LiAlMo4O8 (Pmc21) | r2SCAN+U | magnetic moment: 0.0 μB/atom
monoclinic TaFeAcSrO6 (Pc) | r2SCAN+U | theoretical band gap: 2.5 eV